{"formula": "Os2Te3Se (010)", "sg": "P2_1", "xc": "r²SCAN+rVV10", "surface formation energy [J m⁻²]": 1.32}